Calculated properties

When orthorhombic barium bismuth selenide BaBi2Se4 (Cmcm, #63) is calculated with HSE06+SOC, the undoped Seebeck coefficient at 300 K is -336 μV K⁻¹, the undoped Seebeck coefficient at 600 K is -200 μV K⁻¹ and the undoped Seebeck coefficient at 900 K is -150 μV K⁻¹.
When tetragonal barium terbium palladium oxide BaTb2PdO5 (P4/mbm, #127) is calculated with r²SCAN, the Ba root mean square displacement (1D RMSD) at 298 K is 0.083 Å, the Tb root mean square displacement (1D RMSD) at 298 K is 0.064 Å, the Pd root mean square displacement (1D RMSD) at 298 K is 0.059 Å and the O root mean square displacement (1D RMSD) at 298 K is 0.089 Å.
We ran r²SCAN+U on tetragonal zirconium tungsten oxide ZrWO4 (I41/amd, #141) (at 300 K) and found that its phonon frequency below which 50% of the heat is carried for a grain size of 100 nm is 145 1/cm and its phonon frequency below which 90% of the heat is carried for a grain size of 100 nm is 420 1/cm.
We ran r²SCAN on monoclinic GeTa2O6 (Cc, #9) and found that its direction-averaged coefficient of linear thermal expansion (CLTE) at 300 K is 3.4 ppm/K, its mean CLTE, 300 K to 1000 K is 4.5 ppm/K, its fully quasi-harmonic thermal expansion coefficient at 300 K is 3.5 ppm/K, its Grüneisen parameter γ at 300 K is 0.50, its thermal pressure coefficient γV at 300 K is 1.2 MPa/K and its zero-point lattice expansion ΔV/V is 0.50 % of volume.
When Ca7H12Cl2 (P-6) is calculated with r²SCAN (remark: signs depend on the cell's orientation), the piezoelectric strain coefficient d11 is 2.0 pC/N and the piezoelectric strain coefficient d22 is 1.4 pC/N.
When free carriers (electrons) in orthorhombic strontium magnesium tungsten nitride Sr2MgWN4 (Pmmn, #59) is calculated with r²SCAN+SOC, the Seebeck coefficient S at T = 300 K and doping concentration 1e+18 cm⁻³ is -553 μV K⁻¹, the Seebeck coefficient S at T = 300 K and doping concentration 1e+19 cm⁻³ is -355 μV K⁻¹, the Seebeck coefficient S at T = 300 K and doping concentration 1e+20 cm⁻³ is -164 μV K⁻¹ and the Seebeck coefficient S at T = 300 K and doping concentration 1e+21 cm⁻³ is -37 μV K⁻¹.
When the B 1s core level of orthorhombic Y2B3C2 (Cmmm, #65) is calculated with HSE06, the BE relative to EF is 187.74 eV.
We ran r²SCAN+SOC on hole-type charge carriers in dittmarite-type KMgPO4·H2O (remark: The holes are so heavy that they may hop rather than move in bands, which the calculation assumes) and found that its Seebeck coefficient S at T = 600 K and doping concentration 1e+18 cm⁻³ is 920 μV K⁻¹, its Seebeck coefficient S at T = 600 K and doping concentration 1e+19 cm⁻³ is 722 μV K⁻¹, its Seebeck coefficient S at T = 600 K and doping concentration 1e+20 cm⁻³ is 523 μV K⁻¹ and its Seebeck coefficient S at T = 600 K and doping concentration 1e+21 cm⁻³ is 325 μV K⁻¹.